When an I atom (bonded to Si, and to Ir of the surface; one of 2 alike) of intact adsorbed SiH2I2 on bare Ir(111) (coverage 0.98 per nm²) is calculated with r2SCAN+rVV10 (remark: at best metastable, as a reacted form is lower), the I-Si bond distance is 2.48 Å, the interatomic distance of the I-Ir bond (adsorbate to substrate) is 2.72 Å and the vertical offset Δz from the highest non-H atom of the pre-adsorption surface is 2.7 Å. When ion-pair production in the gas phase (e + SF$_6$ → SF$_5$⁺ + F⁻ + e) is calculated with CCSD(T)//ωB97X-D3(BJ) (remark: not checked against measurements), the thermodynamic energy threshold E$_{thr}$ at 0 K is 10.68 eV. When the gas-phase ion-pair formation e⁻ + CrOCl3 → CrOCl2⁺ + Cl⁻ + e⁻ is calculated with r2SCAN-D4//ωB97X-D3(BJ) (remark: not checked against measurements), the thermodynamic energy threshold E$_{thr}$ at 0 K is 9.20 eV. We ran harmonic transition-state theory on RPBE//rev-vdW-DF2 on the reaction star-C4* → CCC* + C* on Rh(111) (star-C4: three bare carbon atoms around a fourth) and found that its log10(k$_f$/s⁻¹) at 200 °C is 6.3, its log10(k$_f$/s⁻¹) at 300 °C is 7.5, its log10(k$_f$/s⁻¹) at 400 °C is 8.4 and its log10 of the reverse rate constant in s⁻¹ at 300 °C, per site at unit coverages is 1.6. We ran rev-vdW-DF2 on Ru(EtCp)2 adsorbed on TiN(111), with a full layer of NH in the places of the next N (coverage 0.68 per nm², intact) (remark: not checked against measurements; an idealized termination) and found that its E$_{ads}$ (negative for stable adsorption) is -0.80 eV. We ran RPBE ΔSCF on r2SCAN+rVV10 geometries on a C atom (in CO; bonded to O, and to Ru of the surface) of reacted COS (split into CO (on Ru) and S (on Ru)) on pristine ruthenium (0001) substrate (coverage 0.99 per nm²) (remark: not checked against measurements; other products may be lower) and found that its ΔBE(C 1s) vs. C bonded to O and S in COS(g), bare-surface work function added is -4.72 eV. When a surface Ni atom (bonded to 6 Al and 4 Ni, and to O of the adsorbate; 0.1 Å below the adsorbate-free surface's top heavy atom) beside reacted acetic acid (split into C2H3O (on Al and Ni) and OH (on Al and Ni)) on clean NiAl(110) slab (coverage 1.08 per nm²) is calculated with RPBE ΔSCF on r2SCAN+rVV10 geometries (remark: its lab check passed, but had no case like this; other products may be lower), the Ni 2p3/2 core-electron binding energy (CEBE) from E$_F$ on a scale anchored to one measured line is 852.37 eV and the Ni 2p3/2 chemical shift referenced to the substrate's own Ni 2p3/2 line is -0.50 eV. We ran HSE on oxygen vacancy in amorphous In–Ga–Zn–O (In:Ga:Zn = 1:4:1) (mean over 3 sites with 2 Ga + 1 Zn around the O site) (remark: a learned potential made the glass; probably too shallow; leaves out levels buried in the valence band; some of its traps are shallow in r2SCAN, and may ionise in a larger cell) and found that its occupied defect-state KS energy minus CBM energy, charge 0 is -2.06 eV. We ran transition-state theory on r2SCAN+rVV10 on the reaction Hf(NEtMe)4 → HfC12H32N4(H)* (in which the surface's O-H bond parts, with what it took from the surface in brackets; Hf(NEtMe)4 = tetrakis(ethylmethylamido)hafnium) at a full inhibitor layer of butanethiol (bound by BuSH + OH* → C4H9S* + H2O; 3.3 per nm²) on amorphous HfO$_2$ surface bearing 6.7 OH groups per nm² (1.19 nm² cell, gas at 10 Pa) (remark: not checked against measurements; from a constrained structure, not a true saddle; one patch of a glass that a learned potential made; the top may be a constrained point on the way into the layer; with estimated vibrations) and found that its Arrhenius activation energy for reaction from the adsorbed state (250 °C) is 0.48 eV, its log10(ν / s⁻¹) of the reaction out of the adsorbed state at 250 °C is 9.4, its log10 of the forward rate constant from the adsorbed state (s⁻¹) at 250 °C is 4.8, its log10(k_−1/s⁻¹) for the reverse step at 250 °C is 1.6 and its log10(r$_{fwd}$ / s⁻¹) per site at 250 °C, reverse reaction neglected is -4.5. We ran r²SCAN on Fe migration by the interstitial mechanism in diamond cubic Si (Fd-3m) (path: the lowest for long-range travel, charge 0) (remark: this method missed its lab check) and found that its migration volume (positive if pressure raises the barrier) is 6.3 Å3, its strain derivative of the migration barrier for biaxial strain in the (001) plane (tensile positive), minimum over orientations is -49 meV/%, its strain derivative of the migration barrier for biaxial strain in the (001) plane (tensile positive), maximum over orientations is -47 meV/%, its min. dE_m/dε over orientations (uniaxial stress ∥ [110], tensile ε > 0) is -34 meV/% and its highest change in migration barrier per unit tensile strain over all orientations, uniaxial stress along [110] is -12 meV/%. We ran r2SCAN ΔSCF on r2SCAN+rVV10 geometries on an O atom (in CH3O3S; bonded to S, and to Zr of the surface; one of 2 alike) of reacted MeSO3H (split into CH3O3S (on Zr) and H (on O)) on surface-hydroxylated m-ZrO$_2$($\bar{1}$11) (4.5 OH_br/nm²) (coverage 0.75 per nm²) (remark: its lab check passed, but had no case like this; other products may be lower) and found that its O 1s core-level binding energy (CLBE, from the surface's pre-adsorption vacuum level, aligned to one measured peak) is 537.16 eV, its O 1s chemical shift referenced to the substrate's own O 1s line is 2.50 eV, its O 1s core-level shift excluding final-state screening, relative to the same line of the substrate is 1.28 eV and its core-hole screening contribution to the O 1s BE shift relative to the substrate signal is 1.22 eV. We ran ωB97M-V/SMD//B3LYP-D4 on the aqueous oxidation of the Si-H bond of Si(OSiH3)(SiH3)(OH)-H (a cluster model of silicon with oxygen) by peracetic acid (3 further explicit waters, etchant at 1 mol/L, multistep oxidation) (remark: this method missed its lab check) and found that its reactant complex (RC) electronic energy relative to infinitely separated reactants is -40.3 kJ/mol, its electronic energy of the first saddle point (Si–O bond making with 2 H transfers) relative to the separated-reactant asymptote is 6.1 kJ/mol, its E$_{el}$(adduct intermediate) − E$_{el}$(separated reactants) is -5.4 kJ/mol, its electronic energy of the second transition state relative to the separated reactants (H-O forms, Si-H breaks, O-O breaks and H transfer) is 33.7 kJ/mol and its product complex (PC) electronic energy relative to infinitely separated reactants is -505.0 kJ/mol. When the reaction Si-N + H2 → Si-H + H-N of one molecule with one Si-N bond in Si$_3$N$_4$ glass (at one 1.75 Å bond picked as typical, with the attacked Si bonded to 4 N, and the leaving N to 3 Si at angles of 113° and 123° to the bond) is calculated with rev-vdW-DF2 on r2SCAN+rVV10 geometries (remark: the same calculation in r2SCAN+rVV10 missed its lab check on reaction energies; a learned potential made the glass; the attacked bond doesn't fully break), the reaction energy ΔE referenced to the isolated molecule and the bare glass, negative if favorable is 1.12 eV. We ran r²SCAN on an O atom (bonded to 4 Zn; 3.85 Å from the defect) at interstitial H (charge +1; as a hydroxyl; nearest metals Ga at 2.3 Å, Zn at 2.5 Å, In at 2.6 Å, In at 2.9 Å and Ga at 2.9 Å) in amorphous mixed oxide of indium, gallium and zinc in the atomic proportions 1:3:6 (remark: such values missed their lab check; a learned potential made the glass) and found that its C_Q (e²qQ/h) of ¹⁷O is -1.49 MHz and its quadrupolar asymmetry is 0.89. We ran B2GP-PLYP-D3(BJ)//ωB97X-D3(BJ) on the gas-phase dissociative ionization e⁻ + IrCp(C2Me2)(CO) → IrCp(C2Me2)⁺ + CO + 2 e⁻ (C2Me2: 2-butyne) (remark: not checked against measurements) and found that its thermodynamic energy threshold E$_{thr}$ at 0 K is 8.43 eV. We ran LAK on r2SCAN geometries on an O atom (bonded to 3 Zn; 2.95 Å from the defect) at interstitial H (charge -1; as a hydroxyl; nearest metals Zn at 2.3 Å, Zn at 2.3 Å, Zn at 2.4 Å, Zn at 2.5 Å and Zn at 2.7 Å) in non-crystalline In-Zn oxide of metal composition In:Zn = 1:3 (remark: such values missed their lab check; a learned potential made the glass; it may ionize in a larger cell; metals trap two of the electrons, and in HSE06 such forms are almost never as stable as charge +1; includes a lasting rearrangement of the glass) and found that its C_Q (e²qQ/h) of ¹⁷O is 3.16 MHz. When CH$_2$NH* → CH$_2$* + NH* on Si-terminated NbSi$_2$(10$\bar{1}$2) is calculated with harmonic transition-state theory on r2SCAN+rVV10//rev-vdW-DF2 (remark: the same calculation in rev-vdW-DF2 missed its lab check on barriers; the surface itself rearranges), the log10(k$_f$/s⁻¹) at 200 °C is 3.4, the log10(k$_f$/s⁻¹) at 300 °C is 5.2, the log10(k$_f$/s⁻¹) at 400 °C is 6.4, the log10 of the reverse rate constant in s⁻¹ at 300 °C, per site at unit coverages is -6.0 and the log10 of the probability of reaction per surface impingement from the gas at 300 °C is 0.0. We ran r2SCAN+rVV10 on one Ar atom in hydrogenated a-SiC containing 42 atom % H (Si$_{40}$C$_{44}$H$_{60}$ supercell) (at one cell's bottleneck, centred 0.98 Å from the nearest atom of the undisturbed glass, closest contact Ar to H 2.23 Å, at the transition state) (remark: the glass is a bond-switching model; the top is approximate, as no saddle converged) and found that its atoms-in-molecules (AIM) charge on argon is -0.03 e, its maximum atomic displacement of the glass is 1.37 Å and its glass deformation energy E$_{def}$ is 1.59 eV. We ran rev-vdW-DF2 on the elementary step Ta(NH$_3$)Cl$_2$* → Ta(HCl)(NH$_2$)Cl* on the N termination of ε-TaN(10$\bar{1}$1) (remark: this method missed its lab check; further bonds break past the saddle) and found that its activation energy from the adsorbed reactant is 1.91 eV. We ran r2SCAN-D4/SMD//B3LYP-D4 on the aqueous cleavage of the Si-H bond of Si(BH3⁻)(SiH3)(OH)-H (a cluster model of silicon with boron) by OH⁻ (3 further explicit waters, etchant at 1 mol/L, associative path) (remark: this method missed its lab check; continuum solvation is poor at so high a charge) and found that its activation free energy at 25 °C (largest rise from the reactants or any earlier minimum) is 71.6 kJ/mol and its per-bond log10 TST rate (rate in s⁻¹) for 1 M etchant at T = 25 °C is 0.3. When a surface Cu atom (bonded to 9 Cu, and to N of the adsorbate; 0.1 Å above the adsorbate-free surface's top heavy atom; one of 2 alike) beside intact adsorbed NF2 on pristine copper (111) substrate (coverage 1.14 per nm²) is calculated with RPBE ΔSCF on r2SCAN+rVV10 geometries (remark: its lab check passed, but had no case like this), the Cu 2p3/2 core-electron binding energy (CEBE) from E$_F$ on a scale anchored to one measured line is 932.70 eV and the Cu 2p3/2 chemical shift referenced to the substrate's own Cu 2p3/2 line is -0.11 eV. We ran HSE06 + Boltzmann transport with a constant mean free path on Ru$_2$P (diruthenium phosphide) (Pnma, #62) (r2SCAN structure, axes b < a < c) (remark: the same calculation in r2SCAN missed its lab check; a component's sign depends on the scattering that is assumed) and found that its ordinary Hall coefficient R$_0$ at 295 K in a weak field parallel to a (negative for electron-like carriers) is 3.14 ×10⁻¹⁰ m³/C, its ordinary low-field Hall coefficient R$_H$ for B ∥ b at 295 K (negative for electrons) is 3.15 ×10⁻¹⁰ m³/C, its low-field ordinary Hall coeff. (295 K, B ∥ c, n-type negative) is -4.90 ×10⁻¹⁰ m³/C and its direction-averaged initial slope dρ_H/dB of the ordinary Hall resistivity at 295 K (negative if electron-like) is 0.464 ×10⁻¹⁰ m³/C. When an O atom (bonded to 2 In, 1 Ga and 1 Zn; 2.90 Å from the defect) at an O vacancy holding one H (charge +1; as H on metal; the missing O was bonded to 3 In and 1 Ga; nearest metals Ga at 1.8 Å, In at 2.4 Å, In at 2.5 Å, In at 2.5 Å and Ga at 3.6 Å) in amorphous mixed oxide of indium, gallium and zinc in the atomic proportions 2:1:2 is calculated with LAK on r2SCAN geometries (remark: such values missed their lab check; a learned potential made the glass), the C_Q (e²qQ/h) of ¹⁷O is 2.80 MHz. We ran LAK on BaGa$_2$H$_2$ (barium gallium hydride) (P$\bar{3}$m1, #164) (r2SCAN structure) (remark: its Fermi surface is small, so slight doping could change this greatly) and found that its specific Sharvin conductance, (0001) plane is 0.0289 ×10¹⁵ S/m², its specific Sharvin conductance, (10$\bar{1}$0) plane is 0.0367 ×10¹⁵ S/m², its specific Sharvin conductance, (11$\bar{2}$0) plane is 0.0364 ×10¹⁵ S/m² and its specific Sharvin conductance, (10$\bar{1}$1) plane is 0.0337 ×10¹⁵ S/m².